First-principles data

RhCl(CO)<sub>2</sub> on the (211) surface of rhodium precovered with 7.5 CH<sub>3</sub> species per nm², slab area 1.07 × 10⁻¹⁴ cm² per cell by optB88-vdW//rev-vdW-DF2 (remark: the same calculation in rev-vdW-DF2 missed its lab check on clean surfaces; the layer rearranges into a higher form than its reference, and a lower one may exist; an adsorbed state may be short-lived; it may split as it lands) -> adsorption energy difference from the bare surface (positive if weaker) 2.59 eV
NH2NH adsorbed on Ru(0001) precovered with 3.1 Me-amd per nm², 1.59 nm² cell, Me-amd: N,N'-dimethylacetamidinate by r2SCAN+rVV10//rev-vdW-DF2 (remark: the same calculation in rev-vdW-DF2 missed its lab check on clean surfaces; the clean surface's cell may differ in width) -> adsorption energy difference from the bare surface (positive if weaker) 0.91 eV
Ni(CO)<sub>3</sub> adsorbate on Si-terminated NiSi<sub>2</sub>(111) bearing 15.6 Ni atoms nm⁻², slab area 1.15 × 10⁻¹⁴ cm² per cell by rev-vdW-DF2 (remark: this method missed its lab check on clean surfaces; it binds differently on the clean surface) -> adsorption energy difference from the bare surface (positive if weaker) -1.97 eV
CH3CH2O adsorbed on Mo(110) precovered with 1.1 PhMe per nm², 1.75 nm² cell by rev-vdW-DF2 (remark: this method missed its lab check on clean surfaces; the clean surface's cell may differ in width) -> adsorption energy difference from the bare surface (positive if weaker) 0.07 eV
SiH<sub>4</sub> adsorbate on Si-terminated Mo<sub>3</sub>Si(110) bearing 7.4 Br atoms nm⁻², slab area 1.35 × 10⁻¹⁴ cm² per cell by r2SCAN+rVV10//rev-vdW-DF2 (remark: the same calculation in rev-vdW-DF2 missed its lab check on clean surfaces; it binds differently on the clean surface) -> adsorption energy difference from the bare surface (positive if weaker) 1.33 eV
ScCp3 adsorbed on Al/Sc-terminated Al3Sc(111) precovered with 10.3 Sc per nm², slab area 2.03 × 10⁻¹⁴ cm² per cell by r2SCAN+rVV10//rev-vdW-DF2 (remark: the same calculation in rev-vdW-DF2 missed its lab check on clean surfaces; may include the slab's own magnetism; an adsorbed state may be short-lived; it may split as it lands; it binds differently on the clean surface) -> adsorption energy difference from the bare surface (positive if weaker) -2.76 eV
Ir(cod)Cp adsorbed on Ir(111) precovered with 1.2 (Cp) per nm², 1.61 nm² cell, cod: 1,5-cyclooctadiene by optB88-vdW//rev-vdW-DF2 (remark: the same calculation in rev-vdW-DF2 missed its lab check on clean surfaces; it binds differently on the clean surface) -> adsorption energy difference from the bare surface (positive if weaker) 0.03 eV
SiH<sub>3</sub>Cl adsorbed at Ni/Si-terminated NiSi(111) with 1.3 nm⁻² of pre-adsorbed iPr-amd, 1.54 nm² cell, iPr-amd: N,N'-diisopropylacetamidinate by r2SCAN+rVV10//rev-vdW-DF2 (remark: the same calculation in rev-vdW-DF2 missed its lab check on clean surfaces; an adsorbed state may be short-lived; the clean surface's cell may differ in width) -> adsorption energy difference from the bare surface (positive if weaker) -0.12 eV
RuCl2(CO)3 adsorbed on Al-terminated RuAl(100) precovered with 3.7 Cl per nm², 1.07 nm² cell by rev-vdW-DF2 (remark: this method missed its lab check on clean surfaces; an adsorbed state may be short-lived; it may split as it lands; the search may have missed a lower arrangement of the layer) -> adsorption energy difference from the bare surface (positive if weaker) 0.35 eV
Ti(CH3)Cl3 adsorbed on Al-terminated γ-TiAl(110) precovered with 6.6 C2H5 per nm², slab area 1.37 × 10⁻¹⁴ cm² per cell by rev-vdW-DF2 (remark: this method missed its lab check on clean surfaces; the surface itself rearranges; an adsorbed state may be short-lived; may include a further rebuilding of the surface; it binds differently on the clean surface) -> adsorption energy difference from the bare surface (positive if weaker) 1.89 eV
HF adsorbed on Ru/Si-terminated CsCl-type RuSi(110) precovered with 10.3 F per nm², 0.97 nm² cell by RPBE//rev-vdW-DF2 (remark: the same calculation in rev-vdW-DF2 missed its lab check on clean surfaces; the surface itself rearranges; the layer rearranges into a lower form than its reference; the layer has a lower arrangement that the search missed; the search may have missed a lower arrangement of the layer; may include a further rebuilding of the surface; the layer is metastable; it binds differently on the clean surface) -> adsorption energy difference from the bare surface (positive if weaker) -0.09 eV
CH<sub>3</sub>-precovered (7.9 nm⁻²), Si-terminated TaSi<sub>2</sub>(10-12) with adsorbed SiH<sub>4</sub>, slab area 1.53 × 10⁻¹⁴ cm² per cell by r2SCAN+rVV10//rev-vdW-DF2 (remark: the same calculation in rev-vdW-DF2 missed its lab check on clean surfaces; the surface itself rearranges; the layer rearranges into a higher form than its reference, and a lower one may exist; it may split as it lands; an adsorbed state may be short-lived; the layer has a lower arrangement that the search missed) -> adsorption energy difference from the bare surface (positive if weaker) -0.17 eV
Al(CH3)3 adsorbed on Al-terminated θ-CuAl2(001) precovered with 3.8 (Cp) per nm², slab area 1.83 × 10⁻¹⁴ cm² per cell by rev-vdW-DF2 (remark: this method missed its lab check on clean surfaces; the surface itself rearranges; the search may have missed a lower arrangement of the layer; the clean surface's cell may differ in width; it binds differently on the clean surface) -> adsorption energy difference from the bare surface (positive if weaker) 0.15 eV
Ti(C<sub>6</sub>H<sub>6</sub>)<sub>2</sub>/C54-TiSi<sub>2</sub>(111) (Si termination, Cl precoverage 8.8 nm⁻²), slab area 1.82 × 10⁻¹⁴ cm² per cell by RPBE//rev-vdW-DF2 (remark: the same calculation in rev-vdW-DF2 missed its lab check on clean surfaces; the surface itself rearranges; an adsorbed state may be short-lived; the layer has a lower arrangement that the search missed; may include a further rebuilding of the surface; it binds differently on the clean surface) -> adsorption energy difference from the bare surface (positive if weaker) -0.37 eV
AlH(CH<sub>3</sub>)<sub>2</sub> adsorbed on the mixed aluminum/cobalt-terminated (110) face of CoAl already covered with 6.6 CO species per square nanometer, slab area 0.91 × 10⁻¹⁴ cm² per cell by r2SCAN+rVV10//rev-vdW-DF2 (remark: the same calculation in rev-vdW-DF2 missed its lab check on clean surfaces; an adsorbed state may be short-lived; it may split as it lands; the slab's lower magnetic state isn't used) -> adsorption energy difference from the bare surface (positive if weaker) 0.46 eV